First-principles data

crystal & symmetry & case & functional & result \\
\hline
hexagonal tungsten carbide & - & substitutional oxygen on the carbon site, +0.5% biaxial strain in the (0001) plane, 1/18 doping & rev-vdW-DF2 & DOS near E$_F$ (about ±0.4 eV) 0.113 states/eV per atom \\
MnFe$_3$N & #166 & - & RPBE & DOS near E$_F$ (about ±0.4 eV) 1.557 states/eV per atom; spin polarisation near the Fermi level 11.04 %; highest spin magnetic moment among all atomic sites 1.881 Bohr magnetons \\